AsOF (Pnma) | RPA@r2SCAN (remark: doubtful: it includes the strain energy of another functional's geometry) | structural energy difference relative to the P21 form: 66.27 meV per atom